Computed values

According to WC, MgCdSSe (P4/mmm) has a lowest optical phonon at the zone centre (negative if imaginary) of 53.09 cm⁻¹.

According to HSE, CoPdAu2In (P3m1) (remark: not the ground state) has a lowest optical phonon at the zone centre (negative if imaginary) of 80.97 cm⁻¹.

According to MACE-MPA-0 (machine-learned potential), CdHgSTe (R3m) (-3.6% biaxial strain in the (10-10) plane) has a lowest optical phonon at the zone centre (negative if imaginary) of 14.76 cm⁻¹.

According to HSE12s, CaSc2Rh3 (P4/mmm) has a lowest optical phonon at the zone centre (negative if imaginary) of 81.97 cm⁻¹.